Compound	Case	Functional	Remark	Result
otherwise clean Si(001)-2×1, strained by +1.5% in its plane	reaction Cl* + H* → HCl(g) (recombinative desorption) at neighbouring atoms of two dimers in one row (Si-Cl and Si-H), 2.44 nm² cell	RPBE//r2SCAN+rVV10	r2SCAN+rVV10 missed its lab check on barriers; no saddle was found	activation barrier 2.12 eV
amorphous SiO2 with 4.1 OH per nm², carrying the product of O-H* + Ru(dmpd)2 → O-Ru(dmpd)* + Hdmpd	reaction Ru(dmpd)* + H2 → RuH* + Hdmpd, 1.45 nm² cell	r2SCAN+rVV10	not checked against measurements; a spin crossing wasn't calculated; one patch of a glass that a learned potential made; the precursor's own reaction is doubtful; the slab has a lower form	activation energy from the adsorbed state 0.36 eV; apparent barrier (transition state vs. separated reactants) -0.25 eV
clean Ge(001)-2×1 terminated by a monolayer of Si	reaction SiH4(g) → SiH3* + H* (dissociative adsorption) at the two atoms of one dimer (bare Si and bare Si), 2.56 nm² surface cell	HSE06-D3(BJ)//r2SCAN+rVV10	r2SCAN+rVV10 missed its lab check on barriers	activation barrier relative to the adsorbed state 0.21 eV; apparent activation energy (TS relative to the separated reactants) -0.25 eV; activation energy of the reverse reaction 2.02 eV; overall energy barrier (largest rise from any state to a later one) 0.21 eV